Task: estimate the DFT (PBE) result for the (001) surface plane of C2/c clinoferrosilite (iron(II) metasilicate) (film thickness 9.9 Å).
Answer: maximum site-projected spin moment 3.366 μ_B

Q: What does PW91 give for Pd4Te5S3 [R3] (remark: doubtful: it includes the strain energy of another functional's geometry)?
A: The enthalpy of mixing ΔH_mix from the Pa-3 end members PdTe₂ and PdS₂ is 53.43 meV atom⁻¹.

Q: What does DFT (PBEsol) give for Al3P2Sb [I-4m2] (remark: doubtful)?
A: The relative permittivity ε_r (electronic contribution, averaged over directions) is 9.809 and the directionally averaged long-wavelength refractive index is 3.132.

Task: estimate the MS2 result for the (001) surface plane of scheelite-type rubidium pertechnetate (film thickness 9.8 Å).
Answer: conduction band minimum below the vacuum level 3.9 eV